Relaxed structures from a DFT study of AlH3(N(CH3)3) adsorbed on Al-terminated γ-TiAl(110) precovered with 8.8 CH3 per nm²

They can include metastable forms and reference structures, such as a clean host or a free molecule. Learned potentials proposed many of the starting structures, and made any amorphous part.

A slab (Al49C15H48NTi36), relaxed in rev-vdW-DF2 with the first 48 atoms held:
149
Lattice="12.1905 0 0 -4.0635 11.2331 0 0 0 30" pbc="T T F"
Al 0 1.404 6
Al 4.064 1.404 6
Al 8.127 1.404 6
Al 0 4.212 6
Al 4.064 4.212 6
Al 8.127 4.212 6
Al 0 7.021 6
Al 4.064 7.021 6
Al 8.127 7.021 6
Al 0 9.829 6
Al 4.064 9.829 6
Al 8.127 9.829 6
Ti 2.032 0 7.404
Ti 6.095 0 7.404
Ti 10.159 0 7.404
Ti 2.032 2.808 7.404
Ti 6.095 2.808 7.404
Ti 10.159 2.808 7.404
Ti -2.032 5.617 7.404
Ti 2.032 5.617 7.404
Ti 6.095 5.617 7.404
Ti -2.032 8.425 7.404
Ti 2.032 8.425 7.404
Ti 6.095 8.425 7.404
Al 0 1.404 8.808
Al 4.064 1.404 8.808
Al 8.127 1.404 8.808
Al 0 4.212 8.808
Al 4.064 4.212 8.808
Al 8.127 4.212 8.808
Al 0 7.021 8.808
Al 4.064 7.021 8.808
Al 8.127 7.021 8.808
Al 0 9.829 8.808
Al 4.064 9.829 8.808
Al 8.127 9.829 8.808
Ti 2.032 0 10.212
Ti 6.095 0 10.212
Ti 10.159 0 10.212
Ti 2.032 2.808 10.212
Ti 6.095 2.808 10.212
Ti 10.159 2.808 10.212
Ti -2.032 5.617 10.212
Ti 2.032 5.617 10.212
Ti 6.095 5.617 10.212
Ti -2.032 8.425 10.212
Ti 2.032 8.425 10.212
Ti 6.095 8.425 10.212
Al -0.009 1.399 11.583
Al -0.02 4.207 11.584
Al 8.163 4.177 11.594
Al -0.038 7.049 11.581
Al 8.144 7.017 11.572
Al 8.136 9.839 11.573
Al 4.038 1.43 11.703
Al 8.16 1.378 11.687
Al 4.051 4.24 11.726
Al 4.075 7.001 11.727
Al 4.09 9.8 11.713
Al -0.034 9.854 11.678
Ti 10.251 2.729 13.048
Ti 1.899 2.812 13.014
Ti 6.138 2.831 12.995
Ti 1.881 5.606 13.018
Ti 6.24 5.64 13.005
Ti 10.157 5.598 12.995
Ti 1.965 8.391 13.016
Ti 6.25 8.429 13.014
Ti -2.128 8.485 12.995
Ti 2.026 11.226 12.974
Ti 1.904 0.021 13.053
Ti 6.229 11.206 13.054
Al 8.202 4.182 14.272
Al -0.096 7.079 14.325
Al -0.107 4.244 14.439
Al 8.276 7.001 14.425
Al 4.204 1.44 14.519
Al 3.895 9.787 14.53
H -1.326 8.954 14.736
H 9.498 0.392 14.819
Al 0.153 1.425 14.759
H 9.464 2.238 14.831
H 2.603 3.231 14.837
C 2.006 4.208 14.849
H 2.777 5.048 14.784
H 5.407 6.212 14.805
Al 7.99 9.808 14.754
C -2.043 9.863 14.823
H -1.382 10.802 14.817
C 10.169 1.323 14.856
C 6.183 7.046 14.867
H 5.599 8.028 14.868
Al 6.966 1.309 15.078
Al 1.096 9.922 15.065
Al 5.59 3.878 15.227
Al 2.502 7.377 15.27
Al -1.906 5.794 15.807
H 10.407 1.317 15.932
H 1.723 4.245 15.917
H 6.467 6.998 15.935
H -2.239 9.801 15.906
H -0.542 4.581 16.081
H -0.674 6.996 16.062
H 8.962 7.001 16.053
C 3.812 1.589 16.514
C 4.313 9.636 16.523
H 3.08 0.821 16.791
C 0.482 1.553 16.767
H 3.367 2.552 16.801
H 4.738 8.662 16.808
C 7.679 9.588 16.76
H 5.054 10.395 16.808
C 7.441 1.464 17.023
H 1.042 2.463 17.038
H 7.007 8.746 16.984
C 0.54 9.704 16.983
H 1.081 0.703 17.124
H 4.702 1.436 17.142
C 5.222 4.473 17.088
H 3.422 9.794 17.149
H 8.486 1.181 17.217
C 2.621 6.835 17.175
H 0.386 8.646 17.238
H -0.391 10.237 17.217
H 7.208 10.481 17.199
H 4.138 4.527 17.257
H 5.633 5.467 17.325
H 8.613 9.414 17.322
H -0.442 1.546 17.367
H 7.288 2.481 17.412
H 9.588 3.231 17.418
H 2.055 5.91 17.375
H 7.815 4.947 17.496
H 3.654 6.676 17.513
H 6.816 0.783 17.622
H 1.315 10.108 17.655
H 5.618 3.751 17.818
N 9.875 5.291 17.818
H 2.196 7.634 17.801
H -0.95 3.671 17.939
H 8.22 6.606 18.028
C 10.175 3.864 18.098
C 8.454 5.543 18.161
H -0.395 5.961 18.423
H -1.678 7.204 18.481
C -1.449 6.147 18.67
H 9.902 3.621 19.139
H 8.263 5.247 19.206
H -1.626 5.915 19.734

A slab (Al49C15H48NTi36), relaxed in rev-vdW-DF2 with the first 48 atoms held:
149
Lattice="12.1905 0 0 -4.0635 11.2331 0 0 0 30" pbc="T T F"
Al 0 1.404 6
Al 4.064 1.404 6
Al 8.127 1.404 6
Al 0 4.212 6
Al 4.064 4.212 6
Al 8.127 4.212 6
Al 0 7.021 6
Al 4.064 7.021 6
Al 8.127 7.021 6
Al 0 9.829 6
Al 4.064 9.829 6
Al 8.127 9.829 6
Ti 2.032 0 7.404
Ti 6.095 0 7.404
Ti 10.159 0 7.404
Ti 2.032 2.808 7.404
Ti 6.095 2.808 7.404
Ti 10.159 2.808 7.404
Ti -2.032 5.617 7.404
Ti 2.032 5.617 7.404
Ti 6.095 5.617 7.404
Ti -2.032 8.425 7.404
Ti 2.032 8.425 7.404
Ti 6.095 8.425 7.404
Al 0 1.404 8.808
Al 4.064 1.404 8.808
Al 8.127 1.404 8.808
Al 0 4.212 8.808
Al 4.064 4.212 8.808
Al 8.127 4.212 8.808
Al 0 7.021 8.808
Al 4.064 7.021 8.808
Al 8.127 7.021 8.808
Al 0 9.829 8.808
Al 4.064 9.829 8.808
Al 8.127 9.829 8.808
Ti 2.032 0 10.212
Ti 6.095 0 10.212
Ti 10.159 0 10.212
Ti 2.032 2.808 10.212
Ti 6.095 2.808 10.212
Ti 10.159 2.808 10.212
Ti -2.032 5.617 10.212
Ti 2.032 5.617 10.212
Ti 6.095 5.617 10.212
Ti -2.032 8.425 10.212
Ti 2.032 8.425 10.212
Ti 6.095 8.425 10.212
Al 8.147 1.405 11.621
Al -0.009 4.209 11.588
Al 8.164 4.214 11.624
Al -0.013 7.037 11.589
Al 8.127 7.033 11.589
Al 4.075 9.812 11.585
Al 8.103 9.838 11.649
Al -0.041 1.393 11.654
Al 4.046 1.419 11.712
Al 4.075 4.211 11.703
Al 4.091 6.985 11.674
Al -0.029 9.843 11.676
Ti 6.116 0.017 12.915
Ti 2.042 8.398 12.926
Ti 1.939 2.808 13.005
Ti 6.194 2.831 13.017
Ti -2.007 5.639 13.018
Ti 2.001 5.604 12.976
Ti 6.186 5.608 13.025
Ti 6.109 8.421 13.03
Ti 10.094 0.019 13.129
Ti 10.152 2.774 13.079
Ti -2.076 8.461 13.098
Ti -2.145 11.228 13.069
Al 3.965 9.801 14.234
Al -0.047 4.273 14.304
Al 0.041 7.049 14.261
Al 8.215 6.999 14.26
Al 4.413 1.356 14.593
Al 8.282 4.232 14.584
Al 8.018 9.788 14.694
Al 7.761 1.319 14.79
H 2.743 5.097 14.789
C 9.954 1.423 14.919
Al 0.585 1.46 14.9
H 2.673 3.275 14.868
C 2.015 4.199 14.866
H 5.494 6.123 14.905
C 6.22 6.999 14.916
H 5.579 7.952 14.94
H -1.366 8.911 14.891
C -2.03 9.867 14.908
H -1.322 10.755 14.86
H 10.631 0.478 14.97
H 10.599 2.383 14.954
Al 1.18 9.849 15.011
Al 2.847 7.384 15.108
Al 5.671 3.723 15.324
H 1.732 4.268 15.935
H 9.678 1.433 15.988
H 6.57 6.98 15.966
H -2.281 9.866 15.984
C 3.769 1.444 16.525
C 8.607 4.533 16.577
C 7.522 9.538 16.642
H 3.069 0.623 16.735
H 9.704 4.539 16.695
H 6.433 9.387 16.735
C 7.568 0.944 16.779
H 3.246 2.376 16.783
C 0.346 1.701 16.875
H 8.246 5.513 16.936
C 0.747 9.531 16.941
H 8.143 0.038 17.048
C 3.271 7.063 17.012
H 6.523 0.756 17.062
H 8.025 8.655 17.08
H 4.606 1.337 17.232
H 11.501 1.573 17.223
H 0.68 2.699 17.204
C 5.35 4.197 17.215
H 4.33 6.807 17.165
H 0.7 8.457 17.184
H -0.211 9.979 17.24
H 8.194 3.773 17.255
H 7.786 10.401 17.272
H 0.969 0.975 17.421
H 7.941 1.76 17.422
H 4.279 4.312 17.435
H 5.87 5.123 17.504
H 2.659 6.26 17.457
H 3.07 7.994 17.566
H 1.526 9.985 17.577
H 5.734 3.384 17.853
H 1.567 4.59 18.957
H 4.123 5.35 19.61
H 2.44 7.063 19.845
Al 1.43 4.284 20.542
C 4.172 5.235 20.699
H 4.416 4.191 20.936
C 2.493 6.967 20.937
H 2.016 2.873 21.045
H 4.955 5.901 21.102
H 0.114 4.854 21.273
N 2.853 5.573 21.288
H 3.249 7.67 21.329
H 1.511 7.204 21.367
C 2.908 5.424 22.761
H 3.162 4.385 23.008
H 1.924 5.662 23.183
H 3.667 6.102 23.188

A slab (Al49C15H48NTi36), relaxed in rev-vdW-DF2 with the first 48 atoms held:
149
Lattice="12.1905 0 0 -4.0635 11.2331 0 0 0 30" pbc="T T F"
Al 0 1.404 6
Al 4.064 1.404 6
Al 8.127 1.404 6
Al 0 4.212 6
Al 4.064 4.212 6
Al 8.127 4.212 6
Al 0 7.021 6
Al 4.064 7.021 6
Al 8.127 7.021 6
Al 0 9.829 6
Al 4.064 9.829 6
Al 8.127 9.829 6
Ti 2.032 0 7.404
Ti 6.095 0 7.404
Ti 10.159 0 7.404
Ti 2.032 2.808 7.404
Ti 6.095 2.808 7.404
Ti 10.159 2.808 7.404
Ti -2.032 5.617 7.404
Ti 2.032 5.617 7.404
Ti 6.095 5.617 7.404
Ti -2.032 8.425 7.404
Ti 2.032 8.425 7.404
Ti 6.095 8.425 7.404
Al 0 1.404 8.808
Al 4.064 1.404 8.808
Al 8.127 1.404 8.808
Al 0 4.212 8.808
Al 4.064 4.212 8.808
Al 8.127 4.212 8.808
Al 0 7.021 8.808
Al 4.064 7.021 8.808
Al 8.127 7.021 8.808
Al 0 9.829 8.808
Al 4.064 9.829 8.808
Al 8.127 9.829 8.808
Ti 2.032 0 10.212
Ti 6.095 0 10.212
Ti 10.159 0 10.212
Ti 2.032 2.808 10.212
Ti 6.095 2.808 10.212
Ti 10.159 2.808 10.212
Ti -2.032 5.617 10.212
Ti 2.032 5.617 10.212
Ti 6.095 5.617 10.212
Ti -2.032 8.425 10.212
Ti 2.032 8.425 10.212
Ti 6.095 8.425 10.212
Al -0.04 1.399 11.649
Al 8.147 1.405 11.63
Al -0.015 4.213 11.593
Al 8.155 4.212 11.589
Al -0.017 7.039 11.595
Al 8.137 7.017 11.591
Al 8.115 9.841 11.626
Al 4.05 1.404 11.707
Al 4.063 4.219 11.678
Al 4.085 7.007 11.669
Al -0.017 9.837 11.692
Al 4.084 9.806 11.655
Ti 6.14 0.008 12.971
Ti 1.954 2.814 12.98
Ti 6.141 2.833 12.965
Ti -2.026 5.619 13.046
Ti 2.008 5.619 12.962
Ti 6.143 5.622 12.978
Ti 2.039 8.403 12.993
Ti 6.165 8.426 12.997
Ti -2.144 11.225 13.049
Ti 10.132 0.008 13.106
Ti 10.157 2.769 13.123
Ti -2.106 8.448 13.086
Al -0.008 7.036 14.25
Al 8.181 4.226 14.262
Al -0.025 4.27 14.295
Al 8.196 6.966 14.319
Al 4.425 1.389 14.603
Al 3.968 9.808 14.561
Al 8.016 9.762 14.716
Al 7.771 1.432 14.786
H 2.699 3.281 14.831
C 2.049 4.212 14.834
H 2.783 5.097 14.772
H 5.387 6.182 14.828
H -1.275 10.755 14.796
H 10.632 0.406 14.95
C 9.974 1.367 14.92
Al 0.593 1.46 14.87
C 6.148 7.03 14.866
H 5.544 7.999 14.874
H -1.357 8.911 14.854
C -2.005 9.881 14.859
H 10.631 2.318 14.991
Al 1.125 9.873 15.061
Al 5.631 3.804 15.26
Al 2.571 7.376 15.251
H 1.754 4.265 15.899
H 6.468 6.992 15.925
H -2.24 9.903 15.935
H 9.693 1.342 15.986
C 3.778 1.542 16.529
C 4.316 9.675 16.564
H 2.976 0.817 16.725
C 7.726 9.471 16.7
C 7.58 1.645 16.797
H 3.378 2.532 16.793
H 5.128 10.369 16.824
C 0.382 1.712 16.853
H 4.638 8.678 16.9
H 6.825 8.879 16.901
C 0.571 9.641 16.973
H 6.538 1.531 17.129
H 7.925 2.643 17.124
C 5.429 4.374 17.146
C 2.738 6.808 17.141
H 4.591 1.317 17.236
H 11.532 1.798 17.201
H 0.906 2.63 17.168
H 0.444 8.583 17.249
H 8.577 8.928 17.151
H 3.437 9.951 17.164
H -0.37 10.156 17.208
H 7.608 10.409 17.265
H 0.845 0.884 17.412
H 8.168 0.905 17.36
H 4.375 4.545 17.407
H 5.986 5.297 17.375
H 2.106 5.935 17.375
H 3.774 6.555 17.407
H 1.338 10.068 17.64
H 5.809 3.582 17.808
H 2.424 7.63 17.802
H 3.334 2.828 19.34
H 1.851 3.849 19.357
C 2.477 3.168 19.949
H 1.873 2.301 20.247
H 4.62 4.767 20.176
H 3.107 5.738 20.17
C 3.738 5.068 20.769
N 2.948 3.877 21.16
H 0.585 5.416 21.17
H 4.665 2.634 21.404
H 4.064 5.596 21.673
C 3.783 2.968 21.979
H 3.185 2.097 22.273
Al 1.31 4.485 22.271
H 0.631 3.057 22.564
H 4.113 3.496 22.882
H 2.052 5.228 23.486

A slab (Al48C12H36Ti36), relaxed in rev-vdW-DF2 with the first 48 atoms held:
132
Lattice="12.1905 0 0 -4.0635 11.2331 0 0 0 30" pbc="T T F"
Al 0 1.404 6
Al 4.064 1.404 6
Al 8.127 1.404 6
Al 0 4.212 6
Al 4.064 4.212 6
Al 8.127 4.212 6
Al 0 7.021 6
Al 4.064 7.021 6
Al 8.127 7.021 6
Al 0 9.829 6
Al 4.064 9.829 6
Al 8.127 9.829 6
Ti 2.032 0 7.404
Ti 6.095 0 7.404
Ti 10.159 0 7.404
Ti 2.032 2.808 7.404
Ti 6.095 2.808 7.404
Ti 10.159 2.808 7.404
Ti -2.032 5.617 7.404
Ti 2.032 5.617 7.404
Ti 6.095 5.617 7.404
Ti -2.032 8.425 7.404
Ti 2.032 8.425 7.404
Ti 6.095 8.425 7.404
Al 0 1.404 8.808
Al 4.064 1.404 8.808
Al 8.127 1.404 8.808
Al 0 4.212 8.808
Al 4.064 4.212 8.808
Al 8.127 4.212 8.808
Al 0 7.021 8.808
Al 4.064 7.021 8.808
Al 8.127 7.021 8.808
Al 0 9.829 8.808
Al 4.064 9.829 8.808
Al 8.127 9.829 8.808
Ti 2.032 0 10.212
Ti 6.095 0 10.212
Ti 10.159 0 10.212
Ti 2.032 2.808 10.212
Ti 6.095 2.808 10.212
Ti 10.159 2.808 10.212
Ti -2.032 5.617 10.212
Ti 2.032 5.617 10.212
Ti 6.095 5.617 10.212
Ti -2.032 8.425 10.212
Ti 2.032 8.425 10.212
Ti 6.095 8.425 10.212
Al -0.013 1.407 11.593
Al -0.011 4.223 11.587
Al 8.151 4.195 11.594
Al -0.024 7.038 11.594
Al 8.138 7.011 11.587
Al 8.14 9.826 11.593
Al 4.032 1.408 11.7
Al 8.163 1.395 11.694
Al 4.048 4.22 11.683
Al 4.079 7.014 11.682
Al -0.036 9.838 11.694
Al 4.095 9.825 11.7
Ti 6.095 0 12.972
Ti 1.922 2.799 12.995
Ti 6.112 2.837 12.987
Ti -2.032 5.617 13.044
Ti 1.989 5.606 12.973
Ti 6.138 5.627 12.972
Ti 2.015 8.396 12.987
Ti 6.205 8.434 12.995
Ti 1.885 0.001 13.07
Ti 10.306 -0.001 13.07
Ti 10.247 2.778 13.094
Ti -2.119 8.455 13.094
Al 8.154 4.197 14.247
Al -0.028 7.036 14.247
Al -0.066 4.277 14.317
Al 8.194 6.956 14.316
Al 4.234 1.421 14.531
Al 3.892 9.812 14.532
H 9.481 0.426 14.822
Al 0.134 1.463 14.77
H 2.748 5.018 14.815
H 5.379 6.215 14.816
Al 7.993 9.77 14.769
H -1.354 10.807 14.823
C 10.166 1.34 14.879
H 9.484 2.277 14.865
H 2.569 3.205 14.87
C 1.977 4.178 14.865
C 6.15 7.055 14.865
H 5.559 8.028 14.87
H -1.358 8.955 14.865
C -2.039 9.893 14.879
Al 7.036 1.344 15.046
Al 1.089 9.889 15.046
Al 5.574 3.861 15.243
Al 2.551 7.372 15.244
H 1.667 4.226 15.926
H 6.46 7.007 15.926
H 10.387 1.323 15.959
H -2.26 9.909 15.96
C 3.791 1.541 16.517
C 4.335 9.692 16.517
C 0.326 1.885 16.746
C 7.801 9.348 16.746
H 2.966 0.854 16.755
H 3.468 2.542 16.837
H 4.657 8.691 16.838
H 5.159 10.379 16.756
C 7.589 1.611 16.954
H 1.319 2.253 17.031
H -0.408 2.666 17.023
H 8.534 8.567 17.023
H 6.808 8.98 17.03
C 0.536 9.621 16.953
H 4.648 1.26 17.146
C 5.399 4.402 17.138
C 2.721 6.832 17.14
H 3.478 9.972 17.147
H 8.461 1.008 17.237
H 7.828 2.664 17.17
H 0.289 8.569 17.166
H -0.332 10.228 17.238
H 0.114 1.015 17.389
H 4.356 4.6 17.421
H 5.987 5.303 17.378
H 2.131 5.932 17.378
H 3.763 6.632 17.426
H 8.013 10.218 17.389
H 6.766 1.315 17.627
H 1.36 9.909 17.627
H 5.759 3.588 17.783
H 2.36 7.647 17.784
